First-principles data

Formula & Symmetry & Method & Remark & Energy of mixing from HfGeO4 and ZrGeO4 in the I41/a structure [meV/atom] \\
\hline
HfZrGe2O8 & I-4 & PBE & doubtful: it includes the strain energy of another functional's geometry & -0.104 \\